r2SCAN+rVV10 gives C30H38N6O4 (P-1) an electrons per atom (filled shells, C 2p) of 2.8, a band centre from the valence band top (filled shells, C 2p) of -5.43 eV, an electrons per atom (filled shells, H 1s) of 0.7, a band centre from the valence band top (filled shells, H 1s) of -5.90 eV, an electrons per atom (filled shells, O 2p) of 4.6 and a band centre from the valence band top (filled shells, O 2p) of -4.39 eV.
r²SCAN gives Pt2NiMo (Pmmm) an electrons per atom (filled shells, Mo 4d) of 5.2, a band centre from the Fermi level (filled shells, Mo 4d) of -3.28 eV, an electrons per atom (filled shells, Ni 3d) of 8.8, a band centre from the Fermi level (filled shells, Ni 3d) of -1.55 eV, an electrons per atom (filled shells, Pt 5d) of 8.8 and a band centre from the Fermi level (filled shells, Pt 5d) of -4.34 eV.